First-principles data

* Cl-loss channel forming SnCl2(OSiH3)⁻ in DEA to gaseous SnCl3(OSiH3): CCSD(T)//ωB97X-D3(BJ) (remark: not checked against measurements) reaction threshold energy from thermochemistry at 0 K -0.46 eV
* the gas-phase dissociative electron attachment e⁻ + SnMe2(OMe)2 → SnMe(OMe)2 + CH3⁻: CCSD(T)//ωB97X-D3(BJ) (remark: not checked against measurements) reaction threshold energy from thermochemistry at 0 K 2.90 eV
* e + TaCl3(OH) → TaCl2(OH)⁻ + Cl (gas-phase dissociative attachment, rearranged anion): CCSD(T)//ωB97X-D3(BJ) (remark: not checked against measurements) reaction threshold energy from thermochemistry at 0 K 3.16 eV
* the gas-phase dissociative ionization e⁻ + MnCp(CO)(N2) → MnCp(CO)⁺ + N2 + 2 e⁻: B2GP-PLYP-D3(BJ)//ωB97X-D3(BJ) (remark: not checked against measurements; a ground state's spin is unsure; spin-contaminated) reaction threshold energy from thermochemistry at 0 K 6.26 eV